DFT results

r²SCAN+U+rVV10 gives Br$_6$CsLiMo [C2] an electron effective mass of 12.00 m_e.

r²SCAN+rVV10 gives HSe$_2$V [R3m] an electron effective mass of 0.97 m_e.

r²SCAN+U predicts that GdO$_3$Ti [Pnma] has an electron effective mass of 3.10 m_e.

r²SCAN+rVV10 predicts that As$_2$KPRb [Fmmm] has an electron effective mass of 0.53 m_e.

r²SCAN+U gives Sr2NiTeO6 [Fm-3m] an electron effective mass of 0.34 m_e.

r²SCAN+rVV10 gives Br$_6$Cl$_2$PbSr$_3$ [C2/m] an electron effective mass of 0.96 m_e.

r²SCAN+rVV10 gives GaKSe$_3$ [P1] an electron effective mass of 1.20 m_e.

r2SCAN gives KO$_8$P$_2$Ta [P-3] an electron effective mass of 2.80 m_e.

r2SCAN predicts that Ge$_2$HfNa$_2$O$_7$ [P-1] has an electron effective mass of 0.46 m_e.

r2SCAN predicts that AuK$_2$O$_4$P [P2$_1$/m] has an electron effective mass of 1.00 m_e.

r²SCAN+U predicts that CrO$_{11}$P$_4$ [P2$_1$/c] has an electron effective mass of 16.00 m_e.

r²SCAN+rVV10 gives yttrium sesquiselenide [C2/m] an electron effective mass of 0.41 m_e.

r²SCAN+rVV10 gives monoclinic Sr₄AsBr₅ [C2/m] an electron effective mass of 0.51 m_e.

r2SCAN gives CdHfO$_5$Si [C2/c] an electron effective mass of 0.45 m_e.

r²SCAN+rVV10 predicts that C$_2$H$_8$AsNO$_6$ [P2$_1$/c] has an electron effective mass of 0.88 m_e.

r2SCAN predicts that BaCuO$_5$Pr$_2$ [P4/mbm] has an electron effective mass of 8.90 m_e.

r2SCAN predicts that AgAsGe$_2$S$_6$ [C2/c] has an electron effective mass of 1.20 m_e.

r2SCAN predicts that F$_2$HMgRb [P4/mmm] has an electron effective mass of 0.84 m_e.

r²SCAN+U gives FeNa$_3$Ni$_2$O$_6$ [C2/m] an electron effective mass of 3.50 m_e.

r²SCAN+rVV10 predicts that C10H18N4O6 [P-1] has an electron effective mass of 9.60 m_e.

r²SCAN+rVV10 gives Ca2SnGeSe4 [P2/m] an electron effective mass of 0.28 m_e.

r²SCAN+rVV10 gives AlCaKTe$_3$ [Cmcm] an electron effective mass of 0.34 m_e.

r2SCAN gives Wadsley–Roth Nb$_9$O$_{25}$V an electron effective mass of 1.70 m_e.

r²SCAN+U gives CrF$_6$In$_3$ [P4/mnc] an electron effective mass of 0.48 m_e.